{"compound": "monoclinic ordered NbPtSe₂.₅Te₁.₅", "space_group": "Pm", "method": "rev-vdW-DF2", "formation energy [eV/atom]": -0.47}
{"compound": "tetragonal ordered LuAs₀.₁₂₅P₀.₃₇₅Sb₀.₅", "space_group": "I4/mmm", "system": "fixed Sc₈AsP₃Sb₄ cell", "method": "HSE06 hybrid DFT", "density of states within about 0.4 eV of the Fermi level [states/eV per atom]": 0.091}
{"compound": "orthorhombic Ta₄MnRu", "space_group": "Pmmn", "method": "PET-OMat-S (machine-learned potential)", "formation energy [eV/atom]": -0.22}
{"compound": "tetragonal V₂Rh", "space_group": "I4/mmm", "method": "BEEF-vdW", "formation energy [eV/atom]": -0.24}
{"compound": "orthorhombic VMnIrRh", "space_group": "Pmmm", "system": "ε_biax = +4.5% in the (001) plane", "method": "r2SCAN+SOC", "remark": "doubtful", "density of states within about 0.2 eV of the Fermi level [states/eV per atom]": 0.958, "largest spin moment on one atom [μB]": 3.281, "largest orbital moment on one atom, in size [μB]": 0.030}
{"compound": "monoclinic Mg₂TaN₃", "space_group": "C2/c", "system": "+1.5% [010] uniaxial strain", "method": "DD-RSH-CAM", "computed smallest direct gap [eV]": 3.892}
{"compound": "cubic HfRh₃B", "space_group": "Pm3̄m", "method": "r2SCAN meta-GGA", "volume [Å³/atom]": 13.7}
{"compound": "orthorhombic BaPdF₅", "space_group": "Immm", "system": "ε_biax = -0.5% in the (001) plane", "method": "MACE-MPA-0 (machine-learned potential)", "volume [Å³/atom]": 19.7}